First-principles data

Formula	Theory	Nearest-neighbour Ti_ads–N_surf distance [angstrom]	Shortest adsorbate-surface Ti-Ti bond length [angstrom]	Nearest-neighbour N_ads–Ti_surf distance [angstrom]	Ti-Br bond length of the adsorbed species [angstrom]	Br-H bond length of the adsorbed species [angstrom]	Ti-N bond length of the adsorbed species [angstrom]
Ti(HBr)(NH)/TiN(100) with mixed N/Ti termination	rev-vdW-DF2	1.94	2.83	2.06	2.52	1.60	1.81